Simulation summary

titanium disilicide in Fddd, free-standing (010) nanofilm (thickness 1.24 nm), cell axes a, b, c in order of increasing length, atomic layers: 18, termination: Si on both faces, unrelaxed outermost Si–Ti interlayer spacing: 0.72 Å, temperature: 300 K, transport direction: [10-1] by RPBE on rescaled r²SCAN geometries (remark: not checked against measurements) => ballistic conductance per width (Fermi level shifted by -0.2 eV) 8.38 G₀/nm, ballistic conductance per width (Fermi level shifted by -0.1 eV) 7.71 G₀/nm, ballistic conductance per width (Fermi level shifted by +0.1 eV) 7.02 G₀/nm, ballistic conductance per width (Fermi level shifted by +0.2 eV) 6.16 G₀/nm
the reaction CHCHCH* → C2H2* + CH* on Al/Ni-terminated NiAl(110) by harmonic transition-state theory on RPBE//rev-vdW-DF2 => log10 of the forward rate constant in s⁻¹ (200 °C) 3.8, log10 of the forward rate constant in s⁻¹ (300 °C) 5.4, log10 of the forward rate constant in s⁻¹ (400 °C) 6.5, log10 of the backward rate constant in s⁻¹ (300 °C, per site at unit coverages) 4.9
Cu3Pd in Pm-3m, SISF on (111), displacement vector 1/3[-1-12] by LDA on r²SCAN geometries (remark: the same calculation in r2SCAN missed its lab check) => fault energy -24.0 mJ/m²
bare GaAs(110) surface, reaction Al (adatom) + Ga (top layer) → Al (top layer) + Ga (adatom) (an adatom's exchange into the top layer), surface cell area 1.35 nm² by RPBE//r²SCAN+rVV10 (remark: not checked against measurements) => activation barrier 0.81 eV, reverse barrier (from an intermediate) 1.41 eV
iridium in Fm-3m, free-standing (111) nanofilm (thickness 2.22 nm), 10 monolayers by PBEsol + non-self-consistent spin-orbit coupling on rescaled r²SCAN geometries => density of states at the Fermi level 1.04 states/(eV atom)
titanium silicon carbide in P6_3/mmc, W_Ti, most favorable crystallographically distinct site by optB86b-vdW on r²SCAN geometries (remark: not checked against measurements) => solution energy (against bulk W and bulk Ti) 1.04 eV
gaseous WO(OiPr)2, name: diisopropoxooxotungsten by ωB97M-V//ωB97X-D3(BJ) (remark: not checked against measurements) => adiabatic ionization energy 7.04 eV
TaSi2 in P6222, off-center O on Ta's site by PBEsol + defect scattering theory (remark: not checked against measurements) => residual resistivity in the dilute limit (averaged over directions) 74.6 μΩ cm per at.%